At the HISS+SOC level, Zr2TiO6 in P4_2/mnm shows a calculated band gap E_g of 5.0 eV.
According to WC, a (100) film of MgHfZn (about 8 Å thick, with In for the outermost Mg) has a calculated band gap E_g of 0.0 eV.